Computed values

[r2SCAN+U] Ag2MnF8 in #12: NN Mn–F separation = 1.81 Å, NN Ag–F separation = 2.03 Å
[HSE06 + SOC] AuCl in #141, holes in the valence band: peak relaxation-time-normalized power factor at 300 K = 4.1 ×10¹⁰ W/(m K² s), peak relaxation-time-normalized power factor at 600 K = 11 ×10¹⁰ W/(m K² s), peak relaxation-time-normalized power factor at 900 K = 21 ×10¹⁰ W/(m K² s)
[r2SCAN+rVV10 and r2SCAN] KNdTe2 in #166: wavenumber of the most intense infrared band = 113 cm^-1, integrated intensity of the strongest infrared absorption band = 454 km/mol, total IR intensity = 726 km/mol, highest LO frequency of the IR-active modes = 168 cm^-1
[r2SCAN + SOC] cubic Zn3N2 (remark: The undoped crystal's own electrons and holes change the coefficient by 10 μV/K or more up to 10¹⁹ per cm³ at 300 K, up to 10²⁰ at 600 K and up to 10²⁰ at 900 K, and the second set's often at heavier doping and lower temperature too. Those values, of which some even have their sign reversed, hang on the gap, and on giving electrons and holes the same relaxation time. r2SCAN usually makes a gap too narrow. HSE06 gives these bands a gap of 0.93 eV): relaxation-time-normalized electrical conductivity of the undoped crystal at 300 K = 0.20 ×10¹⁸ per Ω m s, relaxation-time-normalized electrical conductivity of the undoped crystal at 600 K = 1.1 ×10¹⁸ per Ω m s, relaxation-time-normalized electrical conductivity of the undoped crystal at 900 K = 2.4 ×10¹⁸ per Ω m s
[r2SCAN] Tb2FeC4 in #72: elastic compliance S11 at 0 K = 4.72 1/TPa, elastic compliance S22 at 0 K = 7.66 1/TPa, elastic compliance S33 at 0 K = 3.12 1/TPa, elastic compliance S12 at 0 K = -3.24 1/TPa, elastic compliance S13 at 0 K = -0.04 1/TPa, elastic compliance S23 at 0 K = -1.02 1/TPa
[HSE06 + SOC] Cu2GaBS4 in #82, holes in the valence band: thermoelectric power at 900 K and a carrier density of 1e+18 cm⁻³ = 786 μV K⁻¹, thermoelectric power at 900 K and a carrier density of 1e+19 cm⁻³ = 588 μV K⁻¹, thermoelectric power at 900 K and a carrier density of 1e+20 cm⁻³ = 391 μV K⁻¹, thermoelectric power at 900 K and a carrier density of 1e+21 cm⁻³ = 202 μV K⁻¹
[r2SCAN] La2CrO2Se2 in #2: mean La on-site force constant = 157 N/m, mean Cr on-site force constant = 138 N/m, mean O on-site force constant = 152 N/m, mean Se on-site force constant = 73 N/m
[r2SCAN] Zn2SnS4 in I-42m, at 600 K: ω at 50% κph accumulation = 41 cm^-1, ω at 90% κph accumulation = 80 cm^-1
[r2SCAN+U] NiMoO4 in #63: mean Ni on-site force constant = 176 N/m, mean Mo on-site force constant = 940 N/m, mean O on-site force constant = 266 N/m
[HSE06 + SOC] YAgOTe in #129, electron transport: peak relaxation-time-normalized power factor at 300 K with S at least 100 μV K⁻¹ in absolute value = 23 ×10¹⁰ W/(m K² s)
[r2SCAN+rVV10] ZnGaAlTeSe3 in P1, at 600 K: κL = 3.6 W/m·K, isotopically pure lattice thermal conductivity = 3.7 W/m·K, lattice thermal conductivity at a crystallite size of 100 nm = 2.3 W/m·K, lattice component of thermal diffusivity = 2.3 mm²/s, constant-volume heat capacity = 1.60 MJ/(m³ K), heat-capacity-weighted relative anharmonic linewidth (% of phonon frequency) = 1.9
[r2SCAN+rVV10 and r2SCAN] Na4SnSe4 in P-421c (remark: signs depend on the cell's orientation): piezoelectric matrix element e14 (stress-charge form) = 0.17 C/m², piezoelectric matrix element e36 (stress-charge form) = 0.07 C/m²